copper (Fm-3m, No. 225), A step (close-packed, with a square microfacet) on the (111) surface, unreconstructed, monatomic step, from vicinal (557), terrace width 12.4 Å / RPBE on rescaled PBEsol geometries (remark: such dipoles came out smaller than the few measured ones) / step dipole moment per period (positive if it lowers the work function): 0.117 D
ruthenium (P6_3/mmc, No. 194), step along [0001] on the (10-10) surface, (2-1-10) vicinal slab, no reconstruction, step height 1 layer, terrace width 4.0 Å, short first interlayer spacing on the terrace, lowest-energy step-edge termination (PBEsol), minimum coordination number 7 at Ru / LDA on rescaled PBEsol geometries (remark: such dipoles came out smaller than the few measured ones) / step dipole moment per period (positive if it lowers the work function): 0.195 D